crystal & space group & case & functional & remark & specific surface energy [J/m^2] \\
\hline
RbCO2 & Pbam & (010) surface, 16.9 Å film & LDA & doubtful: it includes the strain energy of another functional's geometry & 1.51 \\
(110)-oriented Ba5AuAg4 surface & P4/mmm & film 5.6 angstroms in thickness & GGA-PBEsol & - & 0.43 \\
(110)-oriented RuNi2Cu surface & P4/mmm & film 7.3 angstroms in thickness & LDA & - & 3.16 \\
(100)-oriented Fe2TlSe2 surface & I4/mmm & film 7.2 angstroms in thickness & HSE & doubtful: it includes the strain energy of another functional's geometry & 0.37 \\
Ir2CoPt & P4mm & (110) surface, 3.8 Å film & vdW-DF2 & doubtful: it includes the strain energy of another functional's geometry & 1.77 \\
(010)-oriented Co2Pd2Ni3 surface & Imm2 & film 8.8 angstroms in thickness & GGA-PBEsol & - & 2.48 \\
(010)-oriented Ba4SrAu surface & P21/m & film 16.7 angstroms in thickness & BLYP+D3(BJ) & doubtful: it includes the strain energy of another functional's geometry & 0.64 \\
(010)-oriented Sc6Sb5Se surface & C2/m & film 12.2 angstroms in thickness & r²SCAN+D3(BJ)-ATM & - & 1.27 \\
(110)-oriented BaSrAl2 surface & Cmcm & film 4.4 angstroms in thickness & GGA-PBEsol & - & 0.64 \\
(110)-oriented Ca8RhAg2 surface & C2/m & film 10.0 angstroms in thickness & HSE & doubtful: it includes the strain energy of another functional's geometry & 0.43 \\
PdCo2NiGe2 & P3m1 & (11-20) surface, 8.0 Å film & GGA-PBEsol & - & 1.74 \\
(100)-oriented IrSn4 surface & P4/nbm & film 9.5 angstroms in thickness & HSEsol & doubtful: it includes the strain energy of another functional's geometry & 1.20 \\
(100)-oriented SrIr2Ge2 surface & I4/mmm & film 6.3 angstroms in thickness & r²SCAN & - & 1.46 \\
(101)-oriented Ti5Rh4Pd surface & P4/mmm & film 11.5 angstroms in thickness & HISS & doubtful: it includes the strain energy of another functional's geometry & 2.08 \\
(100)-oriented Y5AsSb4 surface & I4/mmm & film 8.6 angstroms in thickness & r²SCAN & - & 1.12 \\
(100)-oriented PtGeS surface & Pca21 & film 11.7 angstroms in thickness & r²SCAN & - & 1.27 \\